crystal; space group; theory; result
Ba2Ac2Si2O9; P21/c; r2SCAN; "calculated density 5.89 g/cc; formation energy with respect to competing phases 37 meV atom⁻¹; atomization energy per atom 6.45 eV/atom"
Te₂SO₇; Pmn2₁; r2SCAN+D4; bulk modulus 36 GPa